{"formula": "aqueous cleavage of the Si-O bond of Si(OSi(OH)3)F2-OSi(OH)3 (a cluster model of SiO2) by water (helped by H3PO4)", "case": "3 extra explicit H2O, [etchant] = 1 M, associative pathway", "xc": "ωB97M-V/SMD//B3LYP-D4", "remark": "this method missed its lab check", "reactant-complex free energy at 25 °C, referenced to the free reactants [kJ mol⁻¹]": 1.2, "relative Gibbs energy of TS1 (Si-O formation, 25 °C, separated reactants taken as zero) [kJ mol⁻¹]": 39.8, "Gibbs free energy at 25 °C of adduct intermediate Int1 referenced to the infinitely separated reactants [kJ mol⁻¹]": 35.8, "ΔG of TS2 vs. separated reactants (H transfer, 25 °C) [kJ mol⁻¹]": 52.5, "G(INT2, adduct) − G(separated reactants) at 25 °C [kJ mol⁻¹]": 38.9, "relative free energy ΔG of the adduct INT3 at 25 °C with the separated reactants as reference [kJ mol⁻¹]": 37.8}
{"formula": "amorphous 3:1:1 indium-gallium-zinc oxide", "case": "O atom (bonded to 3 In and 1 Zn; 3.12 Å from the defect) at an O vacancy with one H 2.7 Å away (charge -1; as H on metal; the missing O was bonded to 4 In; the metals nearest to the vacant site are In at 1.9 Å, In at 2.3 Å, In at 2.6 Å, In at 2.7 Å and In at 2.8 Å)", "xc": "r2SCAN", "remark": "such values missed their lab check; a learned potential made the glass; it may ionize in a larger cell; metals trap two of the electrons, and in HSE06 such forms are almost never as stable as charge +1", "¹⁷O C_Q [MHz]": -2.68, "asymmetry η_Q of the quadrupole coupling tensor": 0.83}
{"formula": "HfSiO4", "sg": "I41/amd", "case": "F on O's site next to Ti on Hf's site, charge 0, spin 1/2, about Cs symmetry, nucleus: Si with 4 O at 1.63 to 1.64 Å, 3.58 Å from the atom with the most spin", "xc": "r2SCAN on HSE06 geometries", "remark": "the isotropic part lacks core polarization", "Fermi-contact hyperfine coupling a for silicon-29 [MHz]": -4.01, "anisotropic ²⁹Si hyperfine constant b (A∥ = a + 2b) [MHz]": -0.49}
{"formula": "monoclinic HfO2", "sg": "P2_1/c, #14", "case": "calcium incorporated on the hafnium sublattice, charge -1, spin 1/2, about C1 symmetry, nucleus: O with 3 Hf at 2.04 to 2.19 Å, 2.74 Å from the atom with the most spin", "xc": "PBEsol on HSE06 geometries", "remark": "this charge is never the stable one; the sign means little, as η is near 1", "nuclear quadrupole coupling constant of ¹⁷O [MHz]": -1.41}
{"formula": "the reaction SiH2Cl2* → SiH2Cl* + Cl* on Co/Si-terminated CoSi2(110)", "xc": "rev-vdW-DF2", "remark": "it probably has a faster way to split", "d(Cl–Si) at the transition state for the bond being cleaved [Å]": 2.20, "abs(ν_imag) at the TS, rigid slab [cm-1]": 57, "net Bader charge of the adsorbate at the transition state [e]": -0.23, "zero-point vibrational energy correction to the forward reaction barrier [eV]": -0.03}
{"formula": "rearranged amorphous Si3N4 with NH2 and NH, then modified by adding 3.4 HCl per nm²", "case": "recoil ejection of Cl from the surface, kick along the outward normal to the Cl atom, which has no covalent bonds to the surface and lies 1.36 Å below the highest atom, 1.16 nm² cell at 0 K", "xc": "r2SCAN molecular dynamics", "remark": "not checked against measurements; it's an ion on the surface but leaves neutral, so this includes moving an electron; a learned potential made the glass; from the kinematics of one elastic head-on hit from behind, so not a sputtering threshold", "binary-collision lower limit on the He ion energy needed for the threshold recoil [eV]": 14.9, "binary-collision lower limit on the Ne ion energy needed for the threshold recoil [eV]": 5.89, "binary-collision lower limit on the Ar ion energy needed for the threshold recoil [eV]": 5.46, "binary-collision lower limit on the Kr ion energy needed for the threshold recoil [eV]": 6.51, "binary-collision lower limit on the Xe ion energy needed for the threshold recoil [eV]": 8.13, "electron energy at which the maximum energy transfer T_max equals the threshold recoil energy [keV]": 81.4}
{"formula": "the Mo vacancy on Si-terminated C11b MoSi2(001)", "case": "ideal cut, lowest-energy termination", "xc": "RPBE", "remark": "the same calculation in r2SCAN missed its lab check on pure metals' adatoms; a lower path may exist; this ideal face wouldn't be stable in equilibrium", "E_m [eV]": 2.65}
{"formula": "Ta5N6", "sg": "P6_3/mcm, #193", "case": "molybdenum in an interstitial position", "xc": "PBEsol on r2SCAN geometries", "remark": "not checked against measurements", "solution energy of Mo relative to bulk Mo [eV]": 2.45}
{"formula": "second transition state in the aqueous cleavage of the Si-O bond of Si(OH)2-O in the ring Si(OH)2O(SiH2O) (a cluster model of strained SiO2) by HO2⁻ (keeping its O-O bond)", "case": "3 further explicit waters, etchant at 1 mol/L, associative path; at this point: Si-O breaks", "xc": "ωB97M-V/SMD//B3LYP-D4", "Si-O WBO (bond to leaving group)": 0.29, "IAO atomic charge at the Si centre [e]": 1.86, "q_IAO(leaving O) [e]": -1.07}
{"formula": "the transition state for diffusion of N into the stepped Mo(321) surface", "case": "the most weakly bound atom of an adsorbed layer of 5.4 N atoms/nm² (3 per cell), with the others left on the surface, between its most stable site on the surface and that up to 2.15 Å deep", "xc": "rev-vdW-DF2", "remark": "a whole plane shifted sideways, so it may depend on the slab's size; the highest saddle may be that of a move along the surface; the saddle leads to a state with another adatom moved", "vibrational wavenumber of N in the frozen host (lower of two modes normal to the path) [cm-1]": 362, "ν_⊥(N) (higher of two modes perpendicular to the path, fixed host) [cm-1]": 615}
{"formula": "interstitial C near the interface between nitrided SiO2 and the polar faces of 4H-SiC", "case": "5.9 Å into the 4H-SiC from interface 1, the Si face, (0001), of 4H-SiC against nitrided SiO2, bonded to 1 C + 2 Si at charge +2, bonded to 1 C + 3 Si at charge -2", "xc": "r2SCAN", "remark": "one site in one model; shallow levels aren't counted; its rebonding leaves an atom further out short of a bond", "most stable defect charge state at the valence-band edge of 4H-SiC [e]": 2, "stable charge state at the CBM of 4H-SiC [e]": -2}
{"formula": "polar orthorhombic (Pca21) Hf0.5Zr0.5O2 with Li on 6.25% of the cation sites and compensating vacancies on 4.69% of the O sites", "case": "zero pressure, single Hf15Zr15Li2O61 SQS realization, uniform (no nucleation or domain walls) switching via Pbcm with through-plane O displacement past the cations", "xc": "PBEsol", "remark": "not checked against measurements; the polar phase is strongly distorted", "polarization switching barrier [meV per formula unit]": 163.5, "ΔE(reversed − initial), same dopant site occupancy [meV per formula unit]": 24.7, "half the switched polarization along c [μC/cm2]": 70.5}